Simulation summary

1. TaNbMo8 in P4/m, -0.5% biaxial strain in the (100) plane: CHGNet 0.3.0 (machine-learned potential) strain energy per atom 0.465 meV atom⁻¹, ⟨σ_∥⟩ (tension positive) -0.906 GPa
2. W3Cu2Al4 in C2/m, on the lattice of Ti3Cu2Al4: GAM DOS within ~0.2 eV of E_F 0.787 states/eV per atom
3. Ir2Te in P63/mmc, on the lattice of Pt2Te: SevenNet-l3i5 (machine-learned potential) elastic stiffness coefficient c44 38.38 GPa, ν (Hill average) 0.398, polycrystalline longitudinal elastic wave velocity v_l 3.853 km/s, v_t (polycrystal) 1.584 km/s, Θ_D (elastic) 196.1 K
4. Hf4ZrS6Se4 in P3m1, at 2 GPa: HLE16 calculated lowest direct bandgap 1.368 eV
5. Fe5CoRh2 in I4/mmm: HSE DOS within ~0.4 eV of E_F 0.186 states/eV per atom, spin polarisation in the vicinity of the Fermi level 3.62 %, highest spin moment of any atom 3.364 μB
6. PbSnCdSe₃ in Imm2: r2SCAN-L (remark: doubtful: it includes the strain energy of another functional's geometry) E_form -0.56 eV atom⁻¹
7. TaNbAs₂ in Imm2, under biaxial strain of +1.2% in the (001) plane: r²SCAN maximum first-shell As–neighbour separation r_max 2.645 angstrom, lattice strain perpendicular to the (001) planes -1.147 %
8. AgIn₂H₇ in R3̄m: SevenNet-0 (machine-learned potential) lowest zone-center optical phonon frequency (negative if imaginary) -409.4 cm-1
9. Sc₆As₄TeS in C2/m, uniaxial strain ∥ [001]: +1%: PET-MAD-S 1.6 (machine-learned potential) strain energy per atom 0.821 meV atom⁻¹, uniaxial stress (tension positive) 1.264 GPa
10. CoPt₂Pd₂ in I4/mmm, at a pressure of 10 GPa: PBEsol+DMFT maximum PM-phase persistent d-shell moment 1.204 μB, max. d-shell μ_inst 1.768 μB, mass enhancement m*/m 1.900
11. NbVN₂ in Pmm2: r²SCAN cell volume per atom 9.7 Å³ per atom
12. MnRu₄CuGa₂ in P4/mmm: GGA-PBEsol cell volume per atom 12.9 Å³ per atom
13. Sr6FeCoC8 in P-1: PET-OMat-S (machine-learned potential) bulk modulus B 51 GPa
14. Zr₆PdBi₂ in P6̄2m: HSE calculated band gap 0.00 eV
15. Sc₄Te₃Se in Fm3̄m: r²SCAN calculated band gap 0.00 eV
16. Y₃Pd₃CdPb₂ in Amm2: GGA-PBEsol E_form -0.76 eV atom⁻¹
17. NbRuIrCu in Pmmm, under biaxial strain of +2.4% in the (001) plane: r²SCAN maximum first-shell Nb–neighbour separation r_max 2.801 angstrom, lattice strain perpendicular to the (001) planes -2.452 %
18. sodalite-type Sr₄Al₆O₁₂S: SevenNet-l3i5 (machine-learned potential) bulk modulus B 85 GPa
19. Cs₂TiF₂I₄ in C2/m: HSE threshold energy for strong absorption (10 per micrometer) 2.345 eV, 589 nm reflectivity 14.53 %, n(589 nm) 2.232, Im(ñ) at 589 nm 0.027, n(193 nm) 1.921, Im(ñ) at 193 nm 0.475
20. BaAlO3 in Pm-3m, on the lattice of BaInO3: MACE-MPA-0 (machine-learned potential) G_H 30.78 GPa, VRH-averaged elastic modulus E 74.85 GPa, elastic stiffness coefficient c11 57.20 GPa, elastic stiffness coefficient c12 37.31 GPa, elastic stiffness coefficient c44 62.51 GPa, ν (Hill average) 0.216
21. RbSrCl₃ in R3̄: mBEEF (remark: doubtful: it includes the strain energy of another functional's geometry) E_form -2.61 eV atom⁻¹
22. Hf₃NbC₂Si₂ in P3m1, uniaxial strain ∥ [11̄00]: +1.5%: PET-OMat-S (machine-learned potential) cell volume per atom 15.3 Å³ per atom
23. AsS in Fm3̄m, at a pressure of 4.5 GPa: HSE06+D3(BJ) DOS within ~0.2 eV of E_F 0.490 states/eV per atom, mean magnitude of the group velocity on the Fermi surface 14.10 10⁵ m/s
24. BaBi₂Sc₂Se₇ in R32: r²SCAN E_form -1.16 eV atom⁻¹